DFT results

r2SCAN+rVV10 gives perovskite BaTiO3 with 1 Mg for Ti and 2 La for Ba in 8 formula units (lowest arrangement found, stress-free, space group Cm, pseudocubic axes a ≤ b ≤ c) (remark: this method missed its lab check; functionals disagree on whether it's polar; the cell is polar, so this may be a frozen ferroelectric's response) a soft-mode frequency ωs in the a direction of 67 cm⁻¹, a b-axis soft-mode frequency of 156 cm⁻¹, a soft-mode frequency along the c axis of 156 cm⁻¹, a relative weight of the soft mode in the phonon part of the permittivity (E ∥ a) of 0.65, a ratio of the soft-mode dielectric strength to the ionic permittivity along b of 0.20 and a relative contribution of the soft mode to the lattice dielectric constant along c of 0.20.
DFT (LDA) predicts that Dy-doped rutile TiO2 with 2 Dy replacing Ti and 1 O vacancy per 12 formula units (energetically most favorable arrangement found, stress-free (P1), referred to the ideal rutile cell with a ≤ b) (remark: the same calculation in r2SCAN+rVV10 missed its lab check; the rutile cell is partly reconstructed; the rutile cell can't hold a distortion that may lower it; the cell is polar, so this may be a frozen ferroelectric's response; undoped rutile TiO2 comes out much too soft) has a soft-mode frequency ωs in the a direction of 266 cm⁻¹, a relative weight of the soft mode in the phonon part of the permittivity (E ∥ a) of 0.11 and a ratio of the soft-mode dielectric strength to the ionic permittivity along b of 0.10.
r2SCAN+rVV10 predicts that rutile TiO2 with 1 S for O in 16 formula units (stress-free, space group Fmm2, the ideal rutile cell's axes a ≤ b) (remark: this method missed its lab check; the rutile cell can't hold a distortion that may lower it; the cell is polar, so this may be a frozen ferroelectric's response; undoped rutile TiO2 comes out much too soft) has a soft-mode frequency ωs in the a direction of 44 cm⁻¹, a b-axis soft-mode frequency of 44 cm⁻¹, a soft-mode frequency along the c axis of 53 cm⁻¹, a relative weight of the soft mode in the phonon part of the permittivity (E ∥ a) of 0.41, a ratio of the soft-mode dielectric strength to the ionic permittivity along b of 0.41 and a relative contribution of the soft mode to the lattice dielectric constant along c of 0.55.
r2SCAN+rVV10 gives a (110) superlattice of perovskite BaTiO3 and BaSnO3 (3 and 1 cation planes in turn, stress-free, space group Pmm2, pseudocubic axes a ≤ b) (remark: this method missed its lab check; the cell is polar, so this may be a frozen ferroelectric's response) a soft-mode frequency ωs in the a direction of 75 cm⁻¹, a b-axis soft-mode frequency of 75 cm⁻¹, a soft-mode frequency along the c axis of 147 cm⁻¹, a relative weight of the soft mode in the phonon part of the permittivity (E ∥ a) of 0.37, a ratio of the soft-mode dielectric strength to the ionic permittivity along b of 0.37 and a relative contribution of the soft mode to the lattice dielectric constant along c of 0.11.
DFT-PBEsol predicts that a perovskite superlattice with SrTiO3 and SrZrO3 layered parallel to the (001) plane (2/2 cation-layer sequence, fully relaxed, Pmc2₁ symmetry, pseudocubic axes ordered a ≤ b) (remark: the same calculation in r2SCAN+rVV10 missed its lab check; the cell is polar, so this may be a frozen ferroelectric's response; omits the quantum motion that keeps real SrTiO3 non-polar) has a soft-mode frequency ωs in the a direction of 146 cm⁻¹, a b-axis soft-mode frequency of 146 cm⁻¹, a soft-mode frequency along the c axis of 104 cm⁻¹, a relative weight of the soft mode in the phonon part of the permittivity (E ∥ a) of 0.12, a ratio of the soft-mode dielectric strength to the ionic permittivity along b of 0.12 and a relative contribution of the soft mode to the lattice dielectric constant along c of 0.32.
r2SCAN+rVV10 predicts that rutile TiO2 codoped with 1 La_Ti and 1 P_Ti per 16 f.u. (energetically most favorable arrangement found, stress-free (P1), referred to the ideal rutile cell with a ≤ b) (remark: this method missed its lab check; the rutile cell is partly reconstructed; the rutile cell can't hold a distortion that may lower it; the cell is polar, so this may be a frozen ferroelectric's response; undoped rutile TiO2 comes out much too soft) has a soft-mode frequency ωs in the a direction of 46 cm⁻¹, a b-axis soft-mode frequency of 46 cm⁻¹, a soft-mode frequency along the c axis of 83 cm⁻¹, a relative weight of the soft mode in the phonon part of the permittivity (E ∥ a) of 0.18, a ratio of the soft-mode dielectric strength to the ionic permittivity along b of 0.19 and a relative contribution of the soft mode to the lattice dielectric constant along c of 0.14.
DFT (LDA) predicts that rutile-structured TiO2 with Bi-for-Ti and F-for-O substitutions (1 and 1, respectively, per 16-f.u. supercell) (energetically lowest arrangement found, zero-stress geometry, Fmm2, a_rutile ≤ b_rutile (ideal rutile cell)) (remark: the same calculation in r2SCAN+rVV10 missed its lab check; the rutile cell can't hold a distortion that may lower it; functionals disagree on whether it's polar; the cell is polar, so this may be a frozen ferroelectric's response; undoped rutile TiO2 comes out much too soft) has a soft-mode frequency ωs in the a direction of 65 cm⁻¹, a b-axis soft-mode frequency of 65 cm⁻¹, a soft-mode frequency along the c axis of 32 cm⁻¹, a relative weight of the soft mode in the phonon part of the permittivity (E ∥ a) of 0.58, a ratio of the soft-mode dielectric strength to the ionic permittivity along b of 0.58 and a relative contribution of the soft mode to the lattice dielectric constant along c of 0.84.
DFT-PBEsol gives rock-salt MgO with 1 Al and 1 Li on Mg sites in a 16-formula-unit supercell (lowest-energy configuration found, zero stress, space group I4/mmm, pseudocubic axes with a ≤ b ≤ c) (remark: the same calculation in r2SCAN+rVV10 missed its lab check) a soft-mode frequency ωs in the a direction of 364 cm⁻¹, a b-axis soft-mode frequency of 364 cm⁻¹, a soft-mode frequency along the c axis of 214 cm⁻¹, a relative weight of the soft mode in the phonon part of the permittivity (E ∥ a) of 0.26, a ratio of the soft-mode dielectric strength to the ionic permittivity along b of 0.26 and a relative contribution of the soft mode to the lattice dielectric constant along c of 0.18.
DFT-PBEsol gives a (111) superlattice of perovskite SrZrO3 and BaZrO3 (3 and 1 cation planes in turn, stress-free, space group P21, pseudocubic axes a ≤ b ≤ c) (remark: the same calculation in r2SCAN+rVV10 missed its lab check; the cell is polar, so this may be a frozen ferroelectric's response) a soft-mode frequency ωs in the a direction of 113 cm⁻¹, a b-axis soft-mode frequency of 127 cm⁻¹, a soft-mode frequency along the c axis of 127 cm⁻¹, a relative weight of the soft mode in the phonon part of the permittivity (E ∥ a) of 0.22, a ratio of the soft-mode dielectric strength to the ionic permittivity along b of 0.19 and a relative contribution of the soft mode to the lattice dielectric constant along c of 0.19.